Calculated properties

PtNiO4 in C2/m, -1% biaxial strain in the (100) plane by rev-vdW-DF2 → ΔE vs. the undeformed cell 2.750 meV/atom, avg. in-plane stress (+ = tension) -4.108 GPa
α-tin, +1.6% [001] uniaxial strain by PET-OMAD-S (machine-learned potential) → ΔE vs. the undeformed cell 1.020 meV/atom, longitudinal stress in uniaxial tension (+) or compression (−) 0.576 GPa
Zn₃GeO₄ in R3m, ε_biax = +1.5% in the (0001) plane, all other strains zero by vdW-DF2 → ΔE vs. the undeformed cell 4.617 meV/atom, avg. in-plane stress (+ = tension) 3.341 GPa
ordered Sc₀.₆In₀.₄N in I4/mmm, ε_biax = +3% in the (001) plane, all other strains zero by PBEsol → ΔE vs. the undeformed cell 27.30 meV/atom, avg. in-plane stress (+ = tension) 11.69 GPa
Al₄Ga₂As₃Sb₃ in Cm, strained +6.75% in shear between [100] and [010] by PBEsol → ΔE vs. the undeformed cell 15.54 meV/atom, shear stress 2.851 GPa
In3GaPAs3 in Pmm2, -2% biaxial strain in the (001) plane by PBEsol → ΔE vs. the undeformed cell 5.956 meV/atom, avg. in-plane stress (+ = tension) -1.828 GPa
ordered In₀.₂₅Ga₀.₇₅P in R3m, uniaxial ε_[1-100] = +2.4%, ε⊥ = 0 by PET-OMat-S (machine-learned potential) → ΔE vs. the undeformed cell 5.099 meV/atom, longitudinal stress in uniaxial tension (+) or compression (−) 2.982 GPa
germylene in P4₃2₁2, strained +2.25% in shear between [100] and [001] by rev-vdW-DF2 → ΔE vs. the undeformed cell 0.205 meV/atom, shear stress 0.217 GPa
CoIrSi₂ in P2₁, +0.5% biaxial strain parallel to (001) by MACE-MPA-0 (machine-learned potential) → ΔE vs. the undeformed cell 0.621 meV/atom, avg. in-plane stress (+ = tension) 1.633 GPa
ordered NiGe₀.₅Si₀.₅ in Pmm2, -1.5% [100] uniaxial strain by MACE-MPA-0 (machine-learned potential) (remark: doubtful) → ΔE vs. the undeformed cell 0.443 meV/atom, longitudinal stress in uniaxial tension (+) or compression (−) -0.752 GPa
ordered ZnSiS₁.₅Te₁.₅ in C2/m, strained +4.5% in shear between [001] and [010] by PET-OMAD-S (machine-learned potential) → ΔE vs. the undeformed cell 2.495 meV/atom, shear stress 0.800 GPa
β-cristobalite silica in Fd-3m, +2% biaxial strain parallel to (110) by non-SCC DFTB (tight binding) → ΔE vs. the undeformed cell 10.74 meV/atom, avg. in-plane stress (+ = tension) 5.278 GPa